First-principles data

We ran HSE on tungsten substituting for zirconium (W_Zr) in ordered Hf0.5Zr0.5O2 [No. 4] (ordered compound, μi set to the pure elements) (remark: a hybrid suits this metal reservoir poorly; not checked against measurements) and found that its formation energy (charge -3, Fermi level at VBM) is 21.08 eV and its formation energy (charge -4, Fermi level at VBM) is 26.57 eV. We ran r2SCAN with HSE06 band edges on the nickel interstitial (Ni_i) in alpha-BeO (at the chemical-potential limit giving the lowest formation energy, Δμ(Ni) = 0 eV (elemental reference)) (remark: a lower state may be missing; an unsure finite-size correction; not checked against measurements) and found that its formation energy (charge +3, Fermi level at VBM) is -0.83 eV and its formation energy (charge +2, Fermi level at VBM) is -0.23 eV. When potassium substituting for indium (K_In) in ZnInGaO4 [No. 160] (optimal growth conditions for doping, K at -2.23 eV and In at -2.98 eV on a chemical-potential scale where the pure elements are 0) is calculated with r2SCAN with HSE06 band edges + a polaron self-interaction correction (remark: not checked against measurements), the formation energy (charge -1, Fermi level at VBM) is 5.77 eV. When barium substituting for carbon (Ba_C) in 3C-SiC [No. 216] (optimal growth conditions for doping, Ba at -0.74 eV and C at -0.28 eV on a chemical-potential scale where the pure elements are 0) is calculated with r2SCAN with HSE06 band edges (remark: not converged with the cell's size; an unsure finite-size correction; not checked against measurements), the formation energy (charge +4, Fermi level at VBM) is 7.16 eV and the formation energy (charge +3, Fermi level at VBM) is 7.95 eV. We ran r2SCAN with HSE06 band edges on tungsten substituting for zirconium (W_Zr) in ZrO2 [No. 137] (optimal growth conditions for doping, W at 0 eV and Zr at -4.86 eV on a chemical-potential scale where the pure elements are 0) (remark: not checked against measurements) and found that its formation energy (charge +2, Fermi level at VBM) is -6.16 eV, its formation energy (charge +1, Fermi level at VBM) is -2.73 eV, its formation energy (charge 0, Fermi level at VBM) is 1.08 eV, its formation energy (charge -1, Fermi level at VBM) is 7.04 eV, its formation energy (charge -2, Fermi level at VBM) is 11.61 eV and its formation energy (charge -3, Fermi level at VBM) is 16.69 eV. We ran r2SCAN with HSE06 band edges on the platinum interstitial (Pt_i) in cubic Y2O3 (at the chemical-potential limit giving the lowest formation energy, Δμ(Pt) = 0 eV (elemental reference)) (remark: a lower state may be missing; not checked against measurements) and found that its formation energy (charge +2, Fermi level at VBM) is -0.74 eV, its formation energy (charge +1, Fermi level at VBM) is 1.93 eV, its formation energy (charge 0, Fermi level at VBM) is 4.02 eV, its formation energy (charge -1, Fermi level at VBM) is 8.53 eV, its formation energy (charge -2, Fermi level at VBM) is 11.74 eV and its formation energy (charge -3, Fermi level at VBM) is 17.30 eV. We ran HSE on the molybdenum interstitial (Mo_i) in LiNbO3-type LiTaO3 (Δμi = 0 for all elements, relative to the elemental phases) (remark: a lower state may be missing; a hybrid suits this metal reservoir poorly; not checked against measurements) and found that its formation energy (charge 0, Fermi level at VBM) is 4.31 eV. When tantalum substituting for scandium (Ta_Sc) in ordered Sc0.125Al0.875N [No. 8] (ordered alloy, at the chemical-potential limit that minimizes the defect formation energy, μ_Ta = -0.43 eV and μ_Sc = -1.46 eV referenced to the elements) is calculated with r2SCAN with HSE06 band edges (remark: the host itself is unstable; the chemical potentials are unsure; an unsure finite-size correction; not checked against measurements), the formation energy (charge -3, Fermi level at VBM) is 19.86 eV.